DFT results

compound	symmetry	case	theory	remark	result
cubic Si4GeC3	P-43m	-3% biaxial strain in the (110) plane, other dimensions held	PBE	doubtful	ΔE vs. the undeformed cell 31.09 meV/atom
monoclinic Sn3GeSi2N8	Pm	-	PBEsol	-	minimum first-shell distance around Sn 1.977 Å; longest Sn–neighbour distance in the first coordination sphere 2.099 Å